Computed values

* Ga3AsSb2 (space group #25): r2SCAN mean atomic volume 26.7 Å³/atom
* ZnCu2O4 (space group #141): HSE06 calculated band-gap energy 2.26 eV
* Ba5Sb2OS (space group #123): AM05 elastic stiffness c13 20.11 GPa, elastic stiffness c33 75.23 GPa, elastic stiffness c44 18.51 GPa, isotropic Poisson ratio (VRH) 0.254, longitudinal sound speed in the polycrystalline material 3.669 km/s, transverse acoustic velocity v_T in polycrystalline form 2.108 km/s
* InBPSb (space group #160), uniaxially strained by -1.5% along [0001], zero transverse strain: HSE06 calculated band-gap energy 1.13 eV
* Co3Y2Ge (space group #166): PET-OMat-S (machine-learned potential) E_f -0.37 eV atom⁻¹
* ordered AlAs0.8Sb0.2 (space group #119): PET-MAD-S 1.6 (machine-learned potential) mean atomic volume 24.2 Å³/atom
* half-Heusler NiZrGe: PBEsol+DMFT largest screened d-shell local moment in the paramagnetic phase 0.024 μB, highest instantaneous on-site magnetic moment of the d electrons 1.015 μB
* CdPbNa2Cl6 (space group #146), uniaxially strained by +1.5% along [1-100], zero transverse strain: HSE06 calculated direct gap E_g,dir 4.793 eV
* Ga5InAs6 (space group #157): r2SCAN softest optical mode frequency at q = 0 (negative if unstable) 56.51 cm⁻¹
* hexagonal La2O3 (space group #164): MS1 calculated band-gap energy 4.23 eV; vs measured: band gap 6.0 eV (indirect, approximate)
* Ge5SnS5Te (space group #156): MACE-MPA-0 (machine-learned potential) (remark: doubtful: it relaxed to a cell whose proportions differ from the given one's by over 8%) softest optical mode frequency at q = 0 (negative if unstable) 25.20 cm⁻¹
* ZnBeS2 (space group #122): vdW-DF-cx average electron effective mass 0.40 m_0
* Ti2NbSi2 (space group P4/mbm): rMS-RPBEl E_f -0.75 eV atom⁻¹
* Ti3Zr3Ge2As (space group #189): PBEsol mean atomic volume 17.5 Å³/atom
* ordered Sc0.2Ga0.4Al0.4N (space group #160): HSE12 (remark: without LO-TO splitting) highest phonon wavenumber at q = 0 (without LO–TO splitting) 828 cm⁻¹
* RuV3 (space group #63), constrained to the Ti3Ru lattice: r2SCAN+rVV10 average DOS within approximately ±0.2 eV of the Fermi level 0.696 states/eV per atom